Simulation summary

polar orthorhombic Pca21 phase of HfO2 in which lanthanum replaces 6.25% of the cations, filling consecutive cation planes normal to c one at a time, and 1.56% of the oxygen atoms are removed for charge balance, no external stress, supercell composition Hf30La2O63 by r²SCAN+rVV10 → orientationally averaged static dielectric constant, clamped cell 22.0, κ along the long axis a (static, fixed strain) 19.7, constant-strain static dielectric constant, b-axis component 23.1, polar-axis (c) static dielectric constant, strain-clamped 23.3
(111)-oriented SrZrO3/BaZrO3 perovskite superlattice, 1 and 1 cation planes in turn, stress-free, space group Pmn21, pseudocubic axes a ≤ b ≤ c, single domain at 0 K and fixed strain by r²SCAN+rVV10 with PBEsol's Born charges and ε∞ (remark: not checked against measurements; the cell is polar, so this may be a frozen ferroelectric's response) → mean static dielectric constant ε0 39.6, static dielectric constant along the stacking direction 43.3, εs along a 39.1, εb(0) 39.9, static εr along c 39.9
Pb-substituted perovskite SrTiO3 (1 Pb on Sr sites per 8 formula units), stress-free, space group R3, pseudocubic axes a ≤ b ≤ c, single domain at 0 K and fixed strain by LDA (remark: the same calculation in r2SCAN+rVV10 missed its lab check; a very soft mode makes the permittivity uncertain along one axis; the cell is polar, so this may be a frozen ferroelectric's response; omits the quantum motion that keeps real SrTiO3 non-polar) → mean static dielectric constant ε0 311, εs along a 311, εb(0) 311, static εr along c 311
perovskite SrHfO3 with 2 Er for Hf and 1 O vacancy in 8 formula units, lowest arrangement found, stress-free, space group Pm, pseudocubic axes a ≤ b ≤ c, single domain at 0 K and fixed strain by r²SCAN+rVV10 with PBEsol's Born charges and ε∞ (remark: this method missed its lab check) → mean static dielectric constant ε0 25.9, εs along a 29.3, εb(0) 24.1, static εr along c 24.1